Calculated properties

## aluminum substituted for silicon at the coincidence interface between silicon-terminated CoSi2(111) and tantalum-terminated WC-structured TaN(0001), one solute atom per 0.86 nm², matched at 7:12 surface cells, rotated by 10.9°, TaN strained by -2.2% and -2.2%
GGA-PBEsol results
remark: not checked against measurements; an idealized interface, with no sites tried inside the TaN
energy of the solute at its most stable segregation site minus that on a substitutional site in bulk CoSi2: -0.36 eV

## MgCu2-type Al2Lu, r2SCAN structure
r²SCAN + SOC results
resistivity–mean free path product, constant-λ approximation: 14.3 ×10⁻¹⁶ Ω m²